Calculated properties

Calculations on MgHgCd2Te4 (I-42m, no. 121) (temperature: 600, bands: hse06, doping: 19) with r2SCAN's bands fitted to HSE06's (with spin-orbit coupling) yield a band gap of the bands used, in HSE06 with spin-orbit coupling, negative for an overlap of 1.32 eV.

Calculations on InGeSe3 (P-31m) (temperature: 600, bands: hse06, doping: 19) with r2SCAN's bands fitted to HSE06's (with spin-orbit coupling) yield a band gap of the bands used, in HSE06 with spin-orbit coupling, negative for an overlap of 1.38 eV.

With r2SCAN's bands fitted to HSE06's (with spin-orbit coupling), we obtain for Ag2InGaSe4 (I-4, no. 82) (temperature: 900, bands: hse06, doping: 19) a band gap of the bands used, in HSE06 with spin-orbit coupling, negative for an overlap of 1.12 eV.

Calculations on Ge2TeSe (R3m, no. 160) (temperature: 900, bands: hse06, doping: 19) with r2SCAN's bands fitted to HSE06's (with spin-orbit coupling) yield a band gap of the bands used, in HSE06 with spin-orbit coupling, negative for an overlap of 0.62 eV.

Calculations on pyrite-type CdSe2 (Pa-3, no. 205) (temperature: 300, bands: hse06, doping: 19) with r2SCAN's bands fitted to HSE06's (with spin-orbit coupling) yield a band gap of the bands used, in HSE06 with spin-orbit coupling, negative for an overlap of 1.47 eV.

With r2SCAN's bands fitted to HSE06's (with spin-orbit coupling), we obtain for chalcopyrite CuGaTe2 (I-42d, no. 122) (temperature: 600, bands: hse06, doping: 19) a band gap of the bands used, in HSE06 with spin-orbit coupling, negative for an overlap of 1.18 eV.

Calculations on SrCuScTe3 (Cmcm) (temperature: 600, bands: hse06, doping: 19) with r2SCAN's bands fitted to HSE06's (with spin-orbit coupling) yield a band gap of the bands used, in HSE06 with spin-orbit coupling, negative for an overlap of 0.65 eV.

Calculations on hawleyite (CdS) (temperature: 600, bands: hse06, doping: 21) with r2SCAN's bands fitted to HSE06's (with spin-orbit coupling) yield a band gap of the bands used, in HSE06 with spin-orbit coupling, negative for an overlap of 2.09 eV.

With r2SCAN's bands fitted to HSE06's (with spin-orbit coupling), we obtain for 1T-SnSe2 (temperature: 900, bands: hse06, doping: 19) a band gap of the bands used, in HSE06 with spin-orbit coupling, negative for an overlap of 1.07 eV.

Calculations on chalcopyrite AgInS2 (temperature: 600, bands: hse06, doping: 19) with r2SCAN's bands fitted to HSE06's (with spin-orbit coupling) yield a band gap of the bands used, in HSE06 with spin-orbit coupling, negative for an overlap of 1.49 eV.

Calculations on Li2PdO2 (Immm, no. 71) (temperature: 600, bands: hse06, doping: 19) with r2SCAN's bands fitted to HSE06's (with spin-orbit coupling) yield a band gap of the bands used, in HSE06 with spin-orbit coupling, negative for an overlap of 3.29 eV.

With r2SCAN's bands fitted to HSE06's (with spin-orbit coupling), we obtain for CaBi2Te4 (R-3m, no. 166) (temperature: 600, bands: hse06, doping: 21) a band gap of the bands used, in HSE06 with spin-orbit coupling, negative for an overlap of 0.12 eV.